glassy InGaZnO<sub>4</sub>, O atom (bonded to 3 In and 1 Ga; 3.18 Å from the defect) at interstitial H (charge -1; as a hydroxyl; nearest metals Zn at 2.5 Å, Zn at 2.6 Å, In at 2.6 Å, In at 2.8 Å and Ga at 2.9 Å); DFT-r2SCAN (remark: not checked against measurements; a learned potential made the glass; metals trap two of the electrons, and in HSE06 such forms are almost never as stable as charge +1; includes a lasting rearrangement of the glass; without the cell's charged background, about 0.2 eV higher per unit of positive charge; with the core hole its sign may differ); initial-state O 1s binding-energy shift (relative to its element's mean in the defect-free film): 0.26 eV; initial-state O 1s binding-energy shift (relative to the same atom without the defect): -0.11 eV